| compound | system | theory | remark | result |
|---|---|---|---|---|
| amorphous ternary oxide containing gallium and zinc in a mole ratio of 1 to 2 | Ga atom (bonded to 5 O; to 4 O without the defect; 2.52 Å from the defect) at interstitial H (charge -1; as a hydroxyl; nearest metals Ga at 2.3 Å, Ga at 2.5 Å, Ga at 2.5 Å, Zn at 3.0 Å and Zn at 3.5 Å) | LAK on r²SCAN geometries | such values missed their lab check; a learned potential made the glass; metals trap two of the electrons, and in HSE06 such forms are almost never as stable as charge +1 | quadrupole interaction constant C_Q of the ⁷¹Ga nucleus 20.4 MHz |
| amorphous ternary oxide containing gallium and zinc in a mole ratio of 2 to 1 | Ga atom (bonded to 4 O at 1.83 to 1.86 Å), defect-free, melt-quenched sample 5 | r²SCAN with semicore states | such values missed their lab check; a learned potential made the glass | quadrupole interaction constant C_Q of the ⁷¹Ga nucleus -8.1 MHz |
| amorphous Ga-Zn oxide (Ga:Zn = 5:1) | Ga atom (bonded to 4 O at 1.81 to 1.92 Å), defect-free, quenched sample 8 | r²SCAN with semicore states | such values missed their lab check; a learned potential made the glass | quadrupole interaction constant C_Q of the ⁷¹Ga nucleus 17.0 MHz |
| a-In–Ga–Zn–O with cation ratio In:Ga:Zn = 1:3:2 | Ga atom (neighbours O at 1.81, 1.85, 1.87 and 1.88 Å; nearest metal Ga at 2.79 Å; 3.96 Å from the defect) at an O vacancy (charge +2; the missing O was bonded to 1 In and 2 Ga; nearest metals In at 2.2 Å, Ga at 2.4 Å, Ga at 2.8 Å, Ga at 2.9 Å and Zn at 3.0 Å) | LAK on r²SCAN geometries | such values missed their lab check; a learned potential made the glass | quadrupole interaction constant C_Q of the ⁷¹Ga nucleus -22.6 MHz; ηQ 0.26 |
| amorphous Ga2O3 | Ga atom (bonded to 5 O; to 4 O without the defect; 3.64 Å from the defect) at an O vacancy (charge 0; the missing O was bonded to 3 Ga; nearest metals Ga at 1.4 Å, Ga at 1.7 Å, Ga at 2.3 Å, Ga at 3.3 Å and Ga at 3.4 Å) | DFT (r2SCAN) | such values missed their lab check; a learned potential made the glass; includes a lasting rearrangement of the glass | quadrupole interaction constant C_Q of the ⁷¹Ga nucleus -23.6 MHz; ηQ 0.20 |
| amorphous ternary oxide containing indium and gallium in a mole ratio of 1 to 2 | Ga atom (bonded to 5 O; 3.84 Å from the defect) at an O vacancy (charge 0; the missing O was bonded to 3 Ga; nearest metals Ga at 1.6 Å, Ga at 2.0 Å, Ga at 2.1 Å, In at 3.3 Å and Ga at 3.4 Å) | LAK on r²SCAN geometries | such values missed their lab check; a learned potential made the glass; includes a lasting rearrangement of the glass | quadrupole interaction constant C_Q of the ⁷¹Ga nucleus -9.1 MHz |
| a-In–Ga–Zn–O with cation ratio In:Ga:Zn = 4:2:3 | Ga atom (neighbours O at 1.82, 1.91 and 1.95 Å; H at 1.57 Å; nearest metal Zn at 2.97 Å; 1.57 Å from the defect) at an O vacancy with one H 2.7 Å away (charge -1; as H on metal; the missing O was bonded to 1 In, 1 Ga and 1 Zn; the metals nearest to the vacant site are Zn at 1.8 Å, In at 1.8 Å, In at 2.8 Å, In at 2.9 Å and Ga at 3.1 Å) | DFT (r2SCAN) | such values missed their lab check; a learned potential made the glass; metals trap two of the electrons, and in HSE06 such forms are almost never as stable as charge +1 | quadrupole interaction constant C_Q of the ⁷¹Ga nucleus -24.5 MHz; ηQ 0.80 |
| a-In–Ga–Zn–O with cation ratio In:Ga:Zn = 2:3:1 | Ga atom (neighbours O at 1.76, 1.76 and 1.79 Å; nearest metal Zn at 2.90 Å; 2.37 Å from the defect) at an O vacancy (charge +2; the missing O was bonded to 2 In and 2 Ga; nearest metals Ga at 2.4 Å, In at 2.5 Å, Ga at 2.6 Å, In at 2.9 Å and In at 3.6 Å) | LAK on r²SCAN geometries | such values missed their lab check; a learned potential made the glass | quadrupole interaction constant C_Q of the ⁷¹Ga nucleus 65.0 MHz; ηQ 0.06 |